Calculated properties

Task: estimate the revPBE result for a 2D slab of 2H-Te₂W (N = 4 layers).
Answer: E_vac − E_VBM 4.4 eV

Q: What does GGA-PBE give for a (111)-oriented film of Cd (ca. 13 Å thick, outermost cadmium exchanged for antimony) (remark: doubtful)?
A: The WF is 4.3 eV.

Task: estimate the HSE06@PBE result for a 2D slab of ordered In₀.₅Ga₀.₅Se [P6₃mc, no. 186] (1 layer thick).
Answer: calculated band gap 2.3 eV

In experiments on SnO2 (P42/mnm), the ionisation energy is 8.6 eV.
Task: estimate the RPBE+D3 result for the (100) surface of rutile SnO2 [P42/mnm] (9.7 Å film).
Answer: E_vac − E_VBM 7.9 eV